With PET-OMat-S (machine-learned potential), we obtain for Mn$_{2}$Cd$_{2}$SeTe$_{3}$ in P3m1, trigonal (uniaxial [1$\bar{1}$00] strain of +1%) an average volume per atom of 25.6 Å³ per atom.
With DFT-PBE, we obtain for RbCs$_{5}$Br$_{6}$ in P2/m, monoclinic (uniaxial [100] strain of -2.4%) an average volume per atom of 41.1 Å³ per atom.
Calculations on Ni$_{5}$Mn$_{3}$ in Im$\bar{3}$m, cubic with MEAM (force field) yield an average volume per atom of 11.5 Å³ per atom.
With DFT-r2SCAN, we obtain for Zn$_{4}$Cd$_{3}$O$_{7}$ in Imm2, orthorhombic an average volume per atom of 13.6 Å³ per atom.